Calculated properties

HSE06 on r2SCAN geometries run on InGaZnO₄ quenched into the amorphous state at 270 K ps⁻¹, O atom (bonded to 2 In and 1 Zn at 1.92 to 2.20 Å), quenched structure 1, no defects (remark: such values missed their lab check; a learned potential made the glass) finished: ¹⁷O QCC (C_Q) = 4.04 MHz